DFT results

[r2SCAN] magnesium tin nitride in R-3m, #166: net spin moment = 0.0 μB/atom
[PBE] cobalt chromate in I-4, #82: net spin moment = 0.5 μB/atom
[r2SCAN] SrTl3 in Pm-3m: net spin moment = 0.0 μB/atom
[r2SCAN] lithium strontium lead oxide Li2SrPbO4 in I-42m, #121: net spin moment = 0.0 μB/atom
[r2SCAN] ytterbium nickel bismuth fluoride YbNiBiF in P4/nmm, #129 (remark: the magnetic order is undecided): net spin moment = 0.2 μB/atom
[r2SCAN] ruthenium beryllium silicide Ru3BeSi2 in I4/mmm, #139: net spin moment = 0.0 μB/atom
[r²SCAN+U] YSbO3 in R-3, #148: net spin moment = 0.0 μB/atom
[r2SCAN] intermetallic Sc2Ti2Mn3Fe5 in P-6m2, #187: net spin moment = 0.9 μB/atom
[r²SCAN+rVV10] tin iridium sulfide SnIrS in Pca21, #29: net spin moment = 0.0 μB/atom
[PBE] barium scandium actinium oxide BaSc2Ac2O7 in I4/mmm, #139: net spin moment = 0.0 μB/atom
[r2SCAN] SrCa2TeO6 in Pc, #7: net spin moment = 0.0 μB/atom
[r2SCAN] RbAlF4 in P4/mbm: net spin moment = 0.0 μB/atom
[r²SCAN+U] CoCrO(PO4) in Imma, #74: net spin moment = 0.0 μB/atom
[r²SCAN+U] BaMnSi2O6 in I4/m, #87: net spin moment = 0.0 μB/atom
[PBE] HgGeB2O6 in I212121, #24: net spin moment = 0.0 μB/atom
[r2SCAN] calcium plumbate in Pbam, #55: net spin moment = 0.0 μB/atom